1. bare Si(100), with buckled dimers (p(2×2)), reaction Hf(NEtMe)4 → Hf(NEtMe)3* + NEtMe* (dissociative adsorption), 1.18 nm² cell: r2SCAN+rVV10 (remark: other bonds change too) change in zero-point energy from the separated reactants to the product 0.07 eV